First-principles data

the reactant complex of the gas-phase insertion ZnCl2 + SiCl2 → Zn(SiCl3)Cl, singlet
functional: ωB97X-D3(BJ)
length of the Zn–Cl bond that is cleaved in the reaction: 2.42 Å
Zn-Cl Mayer bond order (bond broken by the reaction): 0.44
Zn-Si bond distance (bond that forms during the reaction): 2.91 Å
Mayer bond order of the Zn–Si bond formed in the reaction: 0.04
Si-Cl bond distance (bond that forms during the reaction): 2.25 Å
Mayer bond order of the Si–Cl bond formed in the reaction: 0.82

baddeleyite (zirconium(IV) oxide), W(i) center
functional: r2SCAN with HSE06 band edges
remark: a lower state may be missing; a further charge may be stable
highest stable charge state: 6 e
lowest stable charge state q: 0.00 e